First-principles data

The recoil ejection of Cl from the surface of reconstruction of clean monoclinic HfO2(001) in which 2 Cl were then put in place of O at 2.8 per nm² (outward normal impulse on the chlorine atom, bound to the surface via 3 hafnium neighbors and recessed 2.26 Å from the highest atom, 1.06 nm² simulation cell at 0 K) was studied in r²SCAN+rVV10 on r²SCAN geometries (remark: not checked against measurements), where its single-point removal energy of neutral Cl with no geometry optimization equals 5.94 eV.